Computed values

Compound, Space group, Case, Theory, Result
CaSn2S3, I4/mmm, "In substituting for Sn, 1 in 10", r2SCAN+SOC, computed highest occupied to lowest unoccupied eigenvalue gap 0.000 eV
wurtz-stannite MgCu2SiS4, -, "point defect Ru_Si, 1 in 4", RS-DDH, computed highest occupied to lowest unoccupied eigenvalue gap 1.784 eV
As3 Bi2 Ga12 In6 Sb13, "Cm, No. 8", close pair, TPSS, computed highest occupied to lowest unoccupied eigenvalue gap 0.000 eV
stannite Cu2HgGeS4, "I-42m, No. 121", -, PBEsol+D3(BJ), computed highest occupied to lowest unoccupied eigenvalue gap 0.189 eV
SnSiGe2, Pm, "neutral Sn vacancy (next to 3 Ge and 1 Sn), 32-atom cell", HSE06, computed highest occupied to lowest unoccupied eigenvalue gap 0.000 eV
GdVO4, I41/amd, "As substituting for O, 1 in 24", HSE06, computed highest occupied to lowest unoccupied eigenvalue gap 1.298 eV; net spin magnetisation per cell 43 μB; max. atomic spin moment m_s 6.946 μB
Hf3TiO8, Pm, "La substituting for Hf (site 3 of 3), 1 in 12", PBE0, computed highest occupied to lowest unoccupied eigenvalue gap 2.802 eV; net spin magnetisation per cell 1 μB; max. atomic spin moment m_s 0.559 μB
Al1 Ca1 F6 In1, "P312, No. 149", "point defect H_i^×, 27-atom cell", DD-PBE0, computed highest occupied to lowest unoccupied eigenvalue gap 4.362 eV; net spin magnetisation per cell 1 μB; max. atomic spin moment m_s 0.204 μB
As1 Ga6 P4 Sb1, "P3m1, No. 156", "point defect V_P^× (site 1 of 4), 36-atom cell", r2SCAN, computed highest occupied to lowest unoccupied eigenvalue gap 0.000 eV
As1 In6 Sb5, "P1, No. 1", -, PBEsol, computed highest occupied to lowest unoccupied eigenvalue gap 0.000 eV
As5 B1 Ga4, "R3m, No. 160", "point defect V_B^×, 40-atom cell", PBEsol, computed highest occupied to lowest unoccupied eigenvalue gap 0.000 eV
CdCoC2O6, R-3, -, LDA, computed highest occupied to lowest unoccupied eigenvalue gap 0.000 eV
Ca1 Ge1 Sr1, "P4/nmm, No. 129", "point defect In_Ca, 1 in 8", HSE06, computed highest occupied to lowest unoccupied eigenvalue gap 0.000 eV
Sb2 Se1 Te2, "P-1, No. 2", "point defect Cl_Se (6-fold site), 1 in 6", rVV10, computed highest occupied to lowest unoccupied eigenvalue gap 0.000 eV
orthorhombic BaSi2, Pnma, "Mn substituting for Si (site 2 of 3), 1 in 16", PBEsol+SOC, computed highest occupied to lowest unoccupied eigenvalue gap 0.000 eV
Cd1 Pb2 Sn1 Te4, "P2/m, No. 10", "point defect As_Te (next to 1 Cd, 3 Pb and 2 Sn), 6.25% As", HSE06, computed highest occupied to lowest unoccupied eigenvalue gap 0.000 eV